Simulation summary

Sr2Se3S3 (P1, triclinic) | Hartree-Fock (remark: doubtful: it includes the strain energy of another functional's geometry) | alloy formation enthalpy from the Pc parent compounds SrSe3 and SrS3: 8.030 meV/atom